First-principles data

With rev-vdW-DF2, we obtain for Ru(Me-amd)2(CO)2 adsorbed on Ru(10-11) (Me-amd: N,N'-dimethylacetamidinate) (remark: some starts fell apart, so it may be short-lived) a length of the longest Ru-C bond within the adsorbed species of 2.00 Å and a length of the longest C-O bond within the adsorbed species of 1.21 Å. Calculations on Ru(CH3C(O)CC(CH3)O)(acac) adsorbed on Al-terminated RuAl(100) (acac: acetylacetonate) with rev-vdW-DF2 yield a length of the longest Ru-C bond within the adsorbed species of 2.35 Å and an intra-adsorbate Ru–O bond length of 2.37 Å.